Calculated properties

| Crystal | Theory | Remark | Energy of formation from Ta(s), HI(g) and H2(g) [eV] |
|---|---|---|---|
| TaI surface species on a TaSi2(10-12) slab with silicon termination | optB88-vdW//rev-vdW-DF2 | the same calculation in rev-vdW-DF2 missed its lab check | -1.74 |